Computed values

Within DFT (r2SCAN), the zinc indium gallium oxide Zn2InGaO5 (Cm, No. 8) is found to have a modulus of hydrostatic compression of 158 GPa.